Simulation summary

HSE06 gives Sc2Ni2Te (P-6m2) (on the lattice of Y2Ni2Te) a computed energy gap of 0.00 eV.
HSE06 predicts that ordered Rb$_{0.5}$Cs$_{0.25}$K$_{0.25}$AgS (C2/m, No. 12) (+2% (100) biaxial strain) has a computed energy gap of 1.36 eV.